First-principles data

* B2 FeRh(110), 8.4 Å slab: DFT-r2SCAN (remark: doubtful: it includes the strain energy of another functional's geometry) surface energy 2.11 J/m²
* TiNbSi4 (F222), (110) surface, 4.1 Å film: MACE-MPA-0 (machine-learned potential) surface energy 1.87 J/m²
* Pd1 Pt1 Sb1 Sn1(11-20) (P3m1), 8.2 Å slab: PET-OMAD-S (machine-learned potential) surface energy 1.02 J/m²
* Pt1 Y2 Zn1(110) (P4/mmm), 7.5 Å slab: DFT-PBE surface energy 1.06 J/m²
* HfWN2 (P-6m2), (11-20) surface, 3.7 Å film: DFT (LDA) (remark: doubtful: it includes the strain energy of another functional's geometry) surface energy 1.80 J/m²
* Ir1 Si2 Ti1(010) (Pmc2<sub>1</sub>), 14.0 Å slab: DFT-PBE surface energy 1.52 J/m²
* B1 ThSb(001), 15.7 Å slab: DFT-PBEsol surface energy 0.72 J/m²
* AgAl (R-3m), (10-11) surface, 10.2 Å film: PET-OMat-S (machine-learned potential) surface energy 0.85 J/m²
* Li2 Nb1 O6 Ta1(11-20) (R-3), 10.4 Å slab: SevenNet-l3i5 (machine-learned potential) (remark: doubtful: the cells may differ in a second way, such as a distortion that only some of them made, so their differences needn't come from the stated change) surface energy 0.81 J/m²
* TiMoN2 (P-6m2), (11-20) surface, 5.7 Å film: DFT-PBEsol surface energy 2.97 J/m²
* Zr2TiN3 (I4/mmm), (110) surface, 9.0 Å film: PET-OMat-S (machine-learned potential) surface energy 1.10 J/m²
* B20 RuGe(001) (P2<sub>1</sub>3), 4.8 Å slab: DFT-PBE (remark: doubtful: it includes the strain energy of another functional's geometry) surface energy 1.20 J/m²